DFT results

crystal	space group	case	method	remark	work function [eV]
MgLaPdAg(11-20) slab	R3m	slab thickness = 9.3 Å	DFT (r2SCAN)	-	3.5
CaMgAuAl	C2/m	(001) surface, 7.6 Å film	optPBE-vdW	-	3.4
WAlO4(010) slab	P21/c	slab thickness = 6.8 Å	DFT (r2SCAN)	-	4.6
NbSeTe	R3m	sheet, 2-layer slab	DFT (LDA)	doubtful	5.5
Y2SiS(100) slab	I41/amd	slab thickness = 11.2 Å	hybrid DFT (HSE06)	-	3.8
Co4Ni5(100) slab	I4/mmm	slab thickness = 11.0 Å	SOGGA	-	4.6
Ag6Al(001) slab	I4/mmm	slab thickness = 13.5 Å	DFT (LDA)	-	4.6
ZrTiAs	-	(100) film, thickness of about 8 Å, with substitution of the outermost Ti by V	DFT (r2SCAN)	doubtful	3.9
LaRh2NiGa4(10-10) slab	R-3m	slab thickness = 3.6 Å	DFT (r2SCAN)	-	3.9
Ti3Nb	Amm2	(010) surface, 9.5 Å film	hybrid DFT (HSE06)	-	3.2
Au2Ag6Sb	Immm	(010) surface, 8.7 Å film	DFT (r2SCAN)	-	4.1
NbCu2	-	(110) film, ~10 Å thick ({100} of the parent cubic lattice)	vdW-DF-cx	-	4.4
MgYPdAu	-	(110) film, thickness of about 12 Å, with substitution of the outermost Au by Zn	WC	-	2.9
PtZnIn	-	(110) film, about 11 Å thick, with Al for the outermost In	DFT-PBEsol	doubtful: the k-mesh, or the interpolation on it, may be too coarse	4.4
PtAg(010) slab	Pmmn	slab thickness = 4.7 Å	DFT (LDA)	-	5.7
NiAgBi2	P-3m1	(11-20) surface, 12.9 Å film	vdW-DF-cx	-	4.4